Computed values

With r²SCAN, we obtain for MnPd8Cu2 (C2/m, No. 12) a theoretical density of 10.88 g/cm^3, an E_compound − E_competing phases of 14 meV atom⁻¹, a cohesion energy of 4.16 eV/atom and a DOS at EF of 0.82 per eV per atom.

With r²SCAN, we obtain for Cs2NdTbTe4 (P2/c, No. 13) a heat of formation of -1.68 eV/atom.

With r²SCAN, we obtain for ditungsten trinitride(0001) surface (P63/mcm, No. 193) a workfunction of 4.80 eV.

With r²SCAN, we obtain for Lu15Co16Ni17 (F-43m, No. 216) a heat of formation of -0.30 eV/atom.

With r²SCAN, we obtain for Sc2BAs3O12(0001) surface (P63/m, No. 176) a surface energy γ of 0.93 J m⁻².

Calculations on Ti2MoTe2S4(0 0 1) surface (P21/m, No. 11) with r2SCAN+rVV10 yield a surface energy γ of 0.18 J m⁻².

With HSE06, we obtain for ordered Ba0.8Sr0.2O2 (I4/m, No. 87) a computed lowest direct bandgap of 3.95 eV and a computed band gap in the presence of spin-orbit coupling of 3.94 eV.

With r²SCAN, we obtain for Co2PdO4 (P-3m1, No. 164) a heat of formation of -1.04 eV/atom.

Calculations on NaSr6O6F (P1) with PBEsol yield a theoretical density of 4.75 g/cm^3.

With PBEsol, we obtain for magnesium metal (Fd-3m, No. 227) a heat of formation of 0.08 eV/atom.

Calculations on rubidium niobate (R3m, No. 160) with PBEsol yield a bulk elastic modulus of 104 GPa.

Calculations on Zn3Ge2Se4S3 (C2221, No. 20) with r²SCAN yield a V/N of 23.6 Å³/atom.

With r2SCAN+rVV10, we obtain for Th2CBr (R-3m, No. 166) a heat of formation of -0.96 eV/atom.

Calculations on Fe4Co(1 0 2) surface (I4/mmm, No. 139) with r²SCAN yield a surface energy γ of 2.74 J m⁻².

Calculations on IrTa2O6 (P42/mnm, No. 136) with r²SCAN yield a shear elastic modulus of 86 GPa and a Young's modulus of 231 GPa.

Calculations on Bi10Se3 (R-3m) with r2SCAN+rVV10 yield a heat of formation of -0.16 eV/atom.

With HSE06+D3, we obtain for GaAlO3 (R-3) a net spin moment of 0.00 μB/atom.

Calculations on Cu3Be8Zn (R3m, No. 160) with r²SCAN yield a theoretical density of 5.02 g/cm^3, an E_compound − E_competing phases of -11 meV atom⁻¹, a cohesion energy of 3.76 eV/atom and a DOS at EF of 0.11 per eV per atom.

With r²SCAN, we obtain for Nb2IrB3(0001) surface (P-3m1, No. 164) a workfunction of 4.44 eV.

With r²SCAN, we obtain for MgNi4As2 (P42/mnm, No. 136) a theoretical density of 7.30 g/cm^3, an E_compound − E_competing phases of 11 meV atom⁻¹, a cohesion energy of 4.05 eV/atom and a DOS at EF of 0.50 per eV per atom.

Calculations on Pb4PtIr3O13 (R3m, No. 160) with r²SCAN yield a net spin moment of 0.00 μB/atom.

With r²SCAN, we obtain for CaHfW2N6(1 1 0) surface (C2/c, No. 15) an IP of 6.14 eV.

Calculations on Ba2La2Zn13 (R-3m, No. 166) with r2SCAN+rVV10 yield a V/N of 20.5 Å³/atom.

With r²SCAN, we obtain for Sm18Si4As17 (P3m1, No. 156) a theoretical density of 6.84 g/cm^3, an E_compound − E_competing phases of 26 meV atom⁻¹ and a DOS at EF of 0.11 per eV per atom.

With derived from the study of a defect (r2SCAN, against HSE06's band edges), and from the study of self-trapping (r2SCAN, with the carrier's self-interaction removed), we obtain for a H_{i} center in Bi3NbO7 (C2221, No. 20) a hole-to-proton replacement energy of -1.02 eV.

With r²SCAN, we obtain for YAP (yttrium orthoaluminate) (remark: without LO-TO splitting) a top zone-centre optical mode of 735 cm^-1.

Calculations on WTc2Ge (Fm-3m, No. 225) with r²SCAN yield a shear elastic modulus of 105 GPa and a Young's modulus of 282 GPa.

Calculations on perovskite strontium hafnium sulfide(1 0 0) surface (slab: large) with the study of adsorption in HSE06+D4 (starting from r2SCAN+rVV10's structures) yield an E_ads of CO (HSE06+D4) of -0.72 eV.

Calculations on YAuO2 (P63/mmc, No. 194) with HSE06 with spin-orbit coupling where it matters, at 300 K yield an n-type DOS effective mass md* at the HSE06 level of 1.05 m₀.

With r2SCAN+rVV10, we obtain for CsYO2 (R-3m, No. 166) a V/N of 18.2 Å³/atom.

Calculations on a neutral V_{N} center in Zn6Sc5N9 (P-3m1, No. 164) (N-rich) with r²SCAN yield a defect formation enthalpy ΔHf of 0.42 eV.

Calculations on Rb12BaY13SbS25 (R3) with HSE06 yield a computed energy gap of 1.93 eV.